PET-OMat-S (machine-learned potential) run on WTi2Al3 (Amm2) finished: energy of formation = -0.25 eV per atom